Q: What does derived from HSE06, and from the study of self-trapping (r²SCAN, with the carrier's self-interaction removed) give for aluminium hydride (space group Pnnm, orthorhombic)?
A: The calculated band gap minus the self-trapped hole level depth is 3.29 eV.

Q: What does r²SCAN give for Mn4Co3(11-20) (space group R-3, rhombohedral)?
A: The work function φ is 3.90 eV.